At the LAK level, Pd₃SeSTe₄ (space group No. 8) shows a density of states within about 0.4 eV of the Fermi energy of 0.434 states/eV per atom. At the rVV10 level, a free-standing 2D crystal of lithium hexachloroiridate(IV) (Li₂IrCl₆) (space group No. 148) (2L) shows a vacuum work function of 7.0 eV. At the DFT-PBEsol level, Zr₃Mn₂Au (space group No. 123) shows a lowest zone-center optical phonon frequency (negative if imaginary) of 47.35 1/cm. According to DFT (r2SCAN), a MoNiCu(112̄0) slab (space group No. 187) (slab thickness = 6.1 Å) has a surface energy γ of 2.7 J/m^2. At the DFT-PBEsol level, a U₂Co₂In(100) slab (space group No. 127) (slab thickness = 14.6 Å) shows a surface energy γ of 1.9 J/m^2. According to DFT (r2SCAN), the neutral Ir vacancy in ScIr₂In (space group No. 123) (32-atom supercell, elemental reference states) has a formation energy E_f of 1.3 eV. According to vdW-DF-cx, a Pd₃Ni(100) slab (space group No. 139) (slab thickness = 7.6 Å) has a vacuum work function of 5.0 eV. According to DFT-PBEsol, a Pd₅NiGeSi₂(010) slab (space group No. 38) (slab thickness = 5.6 Å) has a vacuum work function of 4.8 eV.